MACE-MPA-0 (machine-learned potential) predicts that Zr4CrC2N3 [I4mm] (remark: not the ground state) has a volume of 11.8 Å³/atom.
PET-OMat-S (machine-learned potential) predicts that NbFeAs [P-62m] (remark: not the ground state) has a bulk modulus of 154 GPa.